Formula; Space group; Case; Theory; Remark; Result
Sc4NS; No. 12; chlorine substitutional on nitrogen (ClN), 1 in 6; LDA; -; N(E) within ~0.4 eV of E_F 0.741 states/eV per atom
pyrite IrO2; -; titanium substitutional on iridium (TiIr), 1 in 16; PBEsol; -; substitution energy E_sub -6.36 eV
CaCu9Cd2; P4/mbm; (100) surface, 12.4 Å film; r²SCAN+SOC; doubtful: it includes the strain energy of another functional's geometry; surface energy 1.41 J/m^2
VPtSe4; -; tungsten substitutional on vanadium (W_V) in a sheet, 1 in 6; GAM; doubtful: the moment doesn't fit the electron count, so bands are partly filled on this k-mesh; "net magnetic moment of the simulation cell (spin only) 5.133 Bohr magnetons; largest local spin magnetic moment μ_spin 1.476 Bohr magnetons"